Simulation summary

At the DFT-PBEsol level, BiF<sub>5</sub>Ni (C2/c) (remark: not the ground state) shows a largest single-site spin moment (m<sub>max</sub>) of 1.668 μB.
According to r2SCAN+rVV10, the (110) facet of Al<sub>4</sub>NiSc (P2<sub>1</sub>/m) (11.4 Å slab) has an electronic DOS in a window of about ±0.2 eV centered on the Fermi energy of 0.426 states/eV per atom.
According to HISS, the (001) facet of AgGaOS (P2<sub>1</sub>/c) (11.6 Å slab) has an electron affinity (EA) of 4.04 eV.
At the DFT-r2SCAN level, Cl substituting for S (4-fold site) in Sc2MnS4 (C2/m) (1 in 16) (remark: doubtful) shows a total spin magnetic moment of the cell of 0.327 μB and a largest single-site spin moment (m<sub>max</sub>) of 4.411 μB.
At the DFT-r2SCAN level, LaCoPdP2 (Cmme) shows a cell length a of 5.872 Å, a unit-cell parameter b of 5.892 Å and a unit-cell parameter c of 9.399 Å.
According to DFT-HSE06, the (11-20) surface of FrCrSe2 (R-3m) (5.8 Å film) has a net spin moment of 0.75 μB per atom.
According to MS1, the (101) facet of At<sub>6</sub>Rb<sub>2</sub>Te (I4/m) (20.2 Å slab) has an electron affinity (EA) of 4.16 eV.
At the DFT-PBEsol level, the (11-20) facet of Pb<sub>3</sub>SSe<sub>2</sub> (P-3m1) (4.3 Å slab) shows an electron affinity (EA) of 3.24 eV.
At the DFT-PBEsol level, LaO<sub>4</sub>Te<sub>4</sub>Y<sub>3</sub> (C2) shows a calculated E<sub>gap</sub> of 0.00 eV.
According to DFT-HSE06, Te<sub>6</sub>Ti<sub>2</sub>Zr (P-31m) has an electronic DOS in a window of about ±0.4 eV centered on the Fermi energy of 0.289 states/eV per atom.
According to DFT-PBEsol, LaAuIn3 (Fmm2) has an electronic DOS in a window of about ±0.4 eV centered on the Fermi energy of 0.330 states/eV per atom, a shear modulus (VRH average) of 30.28 GPa, an E<sub>Hill</sub> of 79.92 GPa, a Hill-averaged Poisson ratio of 0.320, a longitudinal acoustic velocity (polycrystalline average) of 3.538 km/s and a transverse elastic wave velocity in the polycrystal of 1.821 km/s.
At the DFT-r2SCAN level, substitutional Pb on the Ga site (Pb<sub>Ga</sub>) (site 2 of 3) in Ba<sub>2</sub>Ga<sub>4</sub>PdPt<sub>3</sub> (C222) (substituted fraction x = 1/12) shows a ΔE<sub>sub</sub> of 0.70 eV.
At the SOGGA level, the (100) surface of Bi2O2S (Pnnm) (5.7 Å film) shows a valence band maximum below the vacuum level of 5.18 eV.
At the optB88-vdW level, the (100) facet of Cl<sub>4</sub>Cs<sub>2</sub>I<sub>2</sub>Nb (I4/mmm) (11.6 Å slab) shows a calculated E<sub>gap</sub> of 0.00 eV.
According to DFT-PBEsol, substitutional C on the N site (C<sub>N</sub>) (next to 5 Hf and 1 Ti) in Hf<sub>2</sub>N<sub>2</sub>Ti (C2/m) (substituted fraction x = 1/12) has an electronic DOS in a window of about ±0.4 eV centered on the Fermi energy of 0.453 states/eV per atom.
According to rMS-RPBEl, the (110) surface of Mn2Al (I4/mmm) (9.7 Å film) has a work function φ of 4.70 eV.
According to DFT-r2SCAN, the (110) facet of bcc Fe (5.9 Å slab) has a net spin moment of 2.82 μB per atom.
According to DFT-PBEsol, substitutional Si on the Ge site (Si<sub>Ge</sub>) (site 3 of 3) in Ca<sub>2</sub>Ge<sub>4</sub>NbPt<sub>3</sub> (C222) (substituted fraction x = 1/12) has an electronic DOS in a window of about ±0.4 eV centered on the Fermi energy of 0.458 states/eV per atom.
At the MACE-MPA-0 (machine-learned potential) level, substitutional As on the Ge site (As<sub>Ge</sub>) (6-fold site) in Al<sub>6</sub>Ge<sub>5</sub> (R-3c) (substituted fraction x = 1/30) shows a ΔE<sub>sub</sub> of -0.54 eV.
At the DFT-HSE06 level, GeO<sub>8</sub>SiSnZr (I-4m2) shows a bulk elastic modulus of 211 GPa.
At the PET-MAD-S 1.6 (machine-learned potential) level, the neutral Ga vacancy (V<sub>Ga</sub>) (4-fold site) in CuGa<sub>3</sub>La<sub>2</sub>Zn<sub>4</sub> (P-4m2) (pure-element reservoirs, 30-atom supercell) shows a ΔE<sub>f</sub> of 1.36 eV.
According to DFT-HSE06, the (10-10) facet of NO<sub>2</sub>Tl (P3<sub>1</sub>21) (15.9 Å slab) (remark: doubtful: the cells may differ in a second way, such as a distortion that only some of them made, so their differences needn't come from the stated change) has a slab thickness d between the centres of the outermost atoms of 16.10 Å.
At the DFT-HSE06 level, the (100) facet of CoFeGa (I4mm) (7.1 Å slab) shows an electronic DOS in a window of about ±0.2 eV centered on the Fermi energy of 0.316 states/eV per atom, a spin polarization near E<sub>F</sub> of -20.02 % and a largest single-site spin moment (m<sub>max</sub>) of 3.295 μB.
According to TM, Cd substituting for Au in CaPd2Au4 (I4/mmm) (1 in 16) (remark: doubtful: it includes the strain energy of another functional's geometry) has a ΔE<sub>sub</sub> of -0.27 eV.
At the r2SCAN+SOC level, the (110) facet of BiMg<sub>2</sub>Pd (P4/mmm) (9.3 Å slab) shows a surface energy per unit area of 0.63 J/m².
According to DFT-PBEsol, the (10-11) facet of Co<sub>2</sub>FeNi<sub>2</sub> (R-3m) (6.4 Å slab) has a net spin moment of 1.52 μB per atom.
According to DFT-HSE06, Cs<sub>2</sub>Se<sub>4</sub>TlV (I-42m) has an E<sub>form</sub> of -1.00 eV/atom.
At the DFT (LDA) level, GaHf<sub>2</sub>Mn<sub>3</sub> (R-3m) shows an electronic DOS in a window of about ±0.4 eV centered on the Fermi energy of 1.164 states/eV per atom.
At the optPBE-vdW level, GaPd<sub>2</sub>Y (Pnma) shows an electronic DOS in a window of about ±0.4 eV centered on the Fermi energy of 0.514 states/eV per atom.
According to DFT-HSE06, Cd<sub>4</sub>SeTe<sub>3</sub> (Pm) has a calculated largest energy gap near the Fermi level of 1.227 eV and a calculated HOMO-LUMO gap of 1.227 eV.
According to DFT-HSE06, the (010) facet of La<sub>6</sub>P<sub>5</sub>S (C2/m) (12.6 Å slab) has an electronic DOS in a window of about ±0.2 eV centered on the Fermi energy of 0.229 states/eV per atom.
At the HSE03+SOC level, F<sub>6</sub>HHgLi<sub>2</sub> (C2/m) shows an electronic DOS in a window of about ±0.2 eV centered on the Fermi energy of 0.290 states/eV per atom.